LDA gives a neutral As vacancy in UAsS [P4/nmm] (24-atom cell) (remark: doubtful) a total magnetization of the cell of 16.54 Bohr magnetons.

vdW-DF-cx gives Pb substituting for Bi (PbBi) in rhombohedral Ba2BiTaO6 (1 in 4) (remark: doubtful) a total magnetization of the cell of 0.407 Bohr magnetons and a max. atomic spin moment ms of 0.098 Bohr magnetons.